Calculated properties

| crystal | system | theory | remark | result |
|---|---|---|---|---|
| ZrO$_2$($\bar{1}$11) (monoclinic, hydroxylated, bridging OH at 4.5 nm⁻²) | surface O atom (bonded to 2 H and Zr; donating an H bond to F; 0.9 Å above the adsorbate-free surface's top heavy atom) beside reacted HF (split into F (on Zr) and H (on O)), coverage 0.75 per nm² | r2SCAN ΔSCF on r2SCAN+rVV10 geometries | its lab check passed, but had no case like this; other products may be lower | O 1s binding energy (referenced to the vacuum level of the adsorbate-free surface, calibrated to one measured line) 538.35 eV; O 1s binding energy shift relative to the substrate peak 3.69 eV; O 1s XPS shift due to initial-state effects, measured from the substrate's own peak 1.59 eV; core-hole screening contribution to the O 1s BE shift relative to the substrate signal 2.10 eV |
| Al at the Σ5 symmetric tilt grain boundary with [001] tilt axis and (210) GB plane in bcc Mo | substituting on the most open Mo site, one solute atom per 0.89 nm² | r2SCAN | this method missed its lab check | energy of the segregated solute minus that of the solute on a substitutional site in bulk Mo 0.00 eV |